DFT results

Crystal  Space group  Theory  Result
Al1 Ga2 H3 K3 Sb3  Cm  DFT-r2SCAN  mean shortest distance from Al to any other atom 1.657 Å; mean shortest distance from Ga to any other atom 1.633 Å
Al5 As3 N1 P1  Cm  DFT-r2SCAN  mean shortest distance from Al to any other atom 2.133 Å